Calculated properties

Formula  Symmetry  System  Method  Result
FeAsO4·H2O  C2/c, no. 15  -  r²SCAN+U  shear modulus 38 GPa; Young's modulus 96 GPa
In2Ti10N9  R-3m, no. 166  -  r²SCAN  formation energy -1.70 eV per atom
CuAsO3  R-3, no. 148  -  r²SCAN+D4  volume 10.3 Å³ per atom
RbGa12As11  Pm-3n, no. 223  -  r²SCAN+rVV10  density 4.79 g/cm³; cohesive energy 3.24 eV/atom
KSn6Ge24MoTe32  R3m  -  r²SCAN+rVV10  volume 28.6 Å³ per atom
dicalcium diarsenate (10-1)  C2/c, no. 15  -  r²SCAN  ionization potential 7.33 eV
tetragonal rutile stannic oxide  -  -  r²SCAN+rVV10  net magnetic moment 0.00 μB per atom
gold dioxide (001)  Pnma, no. 62  -  r²SCAN+rVV10  work function 6.99 eV
BaCuB2O5  C2, no. 5  -  r²SCAN  formation energy -2.41 eV per atom
ThTcGaH2 (102)  Cmcm, no. 63  -  r²SCAN  work function 3.99 eV
diberyllium carbide  Fm-3m, no. 225  start: r²SCAN  G0W0 from r²SCAN  least direct gap by G0W0 from r2SCAN 5.55 eV; excess of the least direct gap over the band gap by G0W0 from r2SCAN 3.33 eV
Ta19Pt3Zn8  Cm, no. 8  -  r²SCAN  bulk modulus 197 GPa
ScHfO3(OH)  P21/c, no. 14  -  r²SCAN  net magnetic moment 0.00 μB per atom
Cs3Na2CuAs2  P63/mmc, no. 194  -  r²SCAN+rVV10  density 4.02 g/cm³; energy above competing phases 41 meV/atom; cohesive energy 2.30 eV/atom
Sc2CF2  P-3m1  -  r²SCAN  theoretical band gap 1.25 eV
aluminium tantalate  Cmmm, no. 65  -  HSE  theoretical band gap 3.47 eV
Co2GeSe  Pmc21  (010) surface  r²SCAN+rVV10  surface energy 1.29 J/m²
MnTi2O4  Pnnm, no. 58  -  r²SCAN  shear modulus 56 GPa; Young's modulus 151 GPa
Cs2Cu3Se4  Fmmm, no. 69  -  r²SCAN  bulk modulus 20 GPa
ThCu2P2  P-3m1, no. 164  -  HSE  theoretical band gap 0.35 eV
V2W2AlC3  P63/mmc, no. 194  -  r²SCAN  density 9.96 g/cm³; energy above competing phases 118 meV/atom; cohesive energy 6.74 eV/atom; states at Fermi level 0.62 per eV per atom
HfAl4C4  R-3m  -  r²SCAN  net magnetic moment 0.00 μB per atom
AlV4SiO8  F-43m, no. 216  -  r²SCAN  net magnetic moment 0.00 μB per atom
Ba2CdSbP  Cmc21, no. 36  -  r²SCAN+rVV10  formation energy -1.06 eV per atom